Formula, Space group, Case, Method, Remark, Result
α-cristobalite SiO2(101) with 4.9 Q³ silanols/nm², -, "C atom (in a molecule with no bond to the surface; bonded to 3 H and C; one of 6 alike) of intact adsorbed 2,2,6,6-tetramethyl-3,5-heptanedione (enol), adsorption density 0.61 nm⁻²", HSE06 ΔSCF on r2SCAN+rVV10 geometries, not checked against measurements, "core-level C 1s binding-energy shift (relative to C bonded to 3 H and C in gaseous Hthd, a mean over 6 such atoms) -0.09 eV"
clean m-HfO2(-111), -, "C atom (in C11H10Co2O5; bonded to O and Co; one of 4 alike) of the adsorbed product of the step CCTBA → CO* + C11H10Co2O5* (CCTBA dissociates at its Co-C bond), adsorption density 0.76 nm⁻²", HSE06 ΔSCF on r2SCAN+rVV10 geometries, "not checked against measurements; the product may have lower forms; less sure, as electrons probably drifted into a level that the hole pulls down", "core-level C 1s binding-energy shift (relative to C bonded to O and Co in gaseous CCTBA, a mean over 6 such atoms) -0.64 eV"
pristine surface of amorphous InGaZnO4, -, "C atom (bonded to H, 2 C and Pt; one of 3 alike) of intact adsorbed Pt(MeCp)Me3, adsorption density 0.86 nm⁻²", r2SCAN ΔSCF on r2SCAN+rVV10 geometries, "not checked against measurements; one small patch, and a learned potential made the glass", "core-level C 1s binding-energy shift (relative to C bonded to H, 2 C and Pt in gaseous Pt(MeCp)Me3, a mean over 3 such atoms) 0.69 eV; initial-state part of the C 1s shift (relative to C bonded to H, 2 C and Pt in gaseous Pt(MeCp)Me3, a mean over 3 such atoms) 1.74 eV; final-state (screening) part of the C 1s shift (relative to C bonded to H, 2 C and Pt in gaseous Pt(MeCp)Me3, a mean over 3 such atoms) -1.05 eV"
hydroxylated α-Al2O3(0001) termination with 15.3 μ-OH/nm², -, "C atom (bonded to H and 2 C; one of 7 alike) of intact adsorbed MgCp2, adsorption density 0.73 nm⁻²", PBEsol ΔSCF on r2SCAN+rVV10 geometries, "not checked against measurements; partly dissociated, with a bond stretched by over 18%", "C 1s XPS chemical shift vs. C bonded to H, 2 C and Mg in gaseous Cp2Mg -3.00 eV"
"germanium (100) surface (2×1) whose dimers each carry one hydrogen atom and one OH group, with all the groups on the same side of the row", -, "C atom (in C2H5Zn; bonded to 3 H and C) of the adsorbed product of the step O-H* + ZnEt2 → O-ZnEt* + C2H6, adsorption density 0.78 nm⁻²", HSE06 ΔSCF on r2SCAN+rVV10 geometries, not checked against measurements; the product may have lower forms, core-level C 1s binding-energy shift relative to C bonded to 3 H and C in gaseous ZnEt2 -0.97 eV
clean RuAl(110), -, "C atom (bonded to 3 H and Pt; one of 2 alike) of intact adsorbed Pt(MeCp)Me3, adsorption density 1.00 nm⁻²", PBEsol ΔSCF on r2SCAN+rVV10 geometries, "not checked against measurements; partly dissociated, with a bond stretched by over 18%; at best metastable, as a reacted form is lower", "C 1s BE shift (adsorbate-free surface WF added, ref. C bonded to 3 H and Pt in MeCpPtMe3 gas) -1.24 eV"
pristine cobalt (0001) substrate, -, "C atom (in C11H10Co2O5; bonded to 2 C and 2 Co) of the adsorbed product of the step CCTBA → CO* + C11H10Co2O5* (CCTBA dissociates at its Co-C bond), adsorption density 1.19 nm⁻²", RPBE ΔSCF on r2SCAN+rVV10 geometries, not checked against measurements; the product may have lower forms, "core-level C 1s binding-energy shift (relative to C bonded to 2 C and 2 Co in gaseous CCTBA, after adding the adsorbate-free surface's work function) -1.80 eV"
bare monoclinic ZrO2(-111), -, "C atom (in CH3S; bonded to 3 H and S) of reacted MeSH (split into CH3S (on Zr) and H (on O)), coverage 0.75 per nm²", r2SCAN ΔSCF on r2SCAN+rVV10 geometries, not checked against measurements; other products may be lower, core-level C 1s binding-energy shift (relative to C bonded to 3 H and S in gaseous MeSH) -1.54 eV; initial-state part of the C 1s shift (relative to C bonded to 3 H and S in gaseous MeSH) 0.20 eV; final-state (screening) part of the C 1s shift (relative to C bonded to 3 H and S in gaseous MeSH) -1.74 eV
clean β-Si3N4(0001) surface, -, "C atom (in C5H5; bonded to H and 2 C, and to Si of the surface) of reacted MgCp2 (split into C5H5Mg (on N and Si) and C5H5 (on Si)), adsorption density 0.67 nm⁻²", r2SCAN ΔSCF on r2SCAN+rVV10 geometries, "not checked against measurements; the surface is metastable, as it has a lower form; other products may be lower", "C 1s XPS chemical shift vs. C bonded to H, 2 C and Mg in gaseous Cp2Mg -0.47 eV; ΔEIS(C 1s) vs. C bonded to H, 2 C and Mg in gaseous MgCp2 0.72 eV; final-state (screening) contribution to the C 1s binding-energy shift relative to C bonded to H, 2 C and Mg in gaseous MgCp2 -1.19 eV"
adsorbate-free Si(100) with buckled Si-Si dimers in a p(2×2) arrangement, -, "C atom (in C5H5; bonded to H and 2 C; C-C 1.42 Å) of the adsorbed product of the step MgCp2 → Mg(C5H5)* + C5H5*, adsorption density 0.85 nm⁻²", PBEsol ΔSCF on r2SCAN+rVV10 geometries, "not checked against measurements; the product may have lower forms; less sure, as electrons probably drifted into a level that the hole pulls down", "C 1s XPS chemical shift vs. C bonded to H, 2 C and Mg in gaseous Cp2Mg -0.76 eV"
"O-covered Ir(111) (0.25 ML, fcc sites, 2×2)", -, "C atom (in C7H9Ru; bonded to 3 C and Ru) of the adsorbed product of the step Ru(EtCp)2 → Ru(EtCp)* + EtCp*, adsorption density 0.98 nm⁻²", r2SCAN ΔSCF on r2SCAN+rVV10 geometries, not checked against measurements; the product may have lower forms, "core-level C 1s binding-energy shift (relative to C bonded to 3 C and Ru in gaseous Ru(EtCp)2, after adding the adsorbate-free surface's work function) 0.42 eV; initial-state part of the C 1s shift (relative to C bonded to 3 C and Ru in gaseous Ru(EtCp)2, after adding the adsorbate-free surface's work function) 2.39 eV; final-state (screening) part of the C 1s shift (relative to C bonded to 3 C and Ru in gaseous Ru(EtCp)2, after adding the adsorbate-free surface's work function) -1.97 eV"
clean p(2×2)-reconstructed Si0.5Ge0.5(100) surface with asymmetric dimers, -, "C atom (bonded to 2 O, and to Ge of the surface) of intact adsorbed CO2, adsorption density 0.82 nm⁻²", r2SCAN ΔSCF on r2SCAN+rVV10 geometries, "not checked against measurements; one random arrangement of the alloy; less sure, as electrons probably drifted into a level that the hole pulls down", ΔEB(C 1s) relative to C bound to 2 O in CO2(g) -5.62 eV; final-state term of ΔBE(C 1s) vs. gas-phase CO2 (reference C bonded to 2 O) -4.40 eV
bare Mo(110), -, "C atom (bonded to H and 2 C, and to Mo of the surface; C-C 1.43 to 1.47 Å, C-surface Mo 2.49 Å; one of 3 alike) of intact adsorbed SiPh(OMe)3, coverage 0.65 per nm²", RPBE ΔSCF on r2SCAN+rVV10 geometries, not checked against measurements, "core-level C 1s binding-energy shift (relative to C bonded to H and 2 C in gaseous SiPh(OMe)3, a mean over 3 such atoms, after adding the adsorbate-free surface's work function) -0.89 eV"
zinc-blende AlAs, F-43m, "C–Te complex (CAs–TeAs), charge 0, atom: C with 4 Al at 1.99 to 2.02 Å, part of the defect", PBEsol ΔSCF on r2SCAN geometries, such values missed their lab check; one k-point can split like atoms by about 0.3 eV, C 1s XPS chemical shift vs. C on the As site (q = -1) 0.34 eV
pristine tantalum (110) substrate, -, "C atom (bonded to H and 2 C, and to Ta of the surface) of intact adsorbed pyridine, adsorption density 0.81 nm⁻²", RPBE ΔSCF on r2SCAN+rVV10 geometries, not checked against measurements, "core-level C 1s binding-energy shift (relative to C bonded to H and 2 C in gaseous pyridine, 1.39 and 1.39 Å from its heavy neighbours, after adding the adsorbate-free surface's work function) -1.44 eV"
(0001) face of GaN with three quarters of its outermost gallium atoms bound to OH and the remainder to H2O, -, "C atom (in C5HF6O2, which has no bond to the surface; bonded to 3 F and C; one of 2 alike) of reacted hexafluoroacetylacetone (enol) (split into C5HF6O2 (with no bond to the surface) and H (on O)), adsorption density 0.95 nm⁻²", PBEsol ΔSCF on r2SCAN+rVV10 geometries, "not checked against measurements; the slab has an unscreened polarization field; the surface is metastable, as it has a lower form; other products may be lower", "ΔBE(C 1s) relative to the C bonded to 3 F and C in gaseous hfacH, average of 2 such atoms -1.92 eV"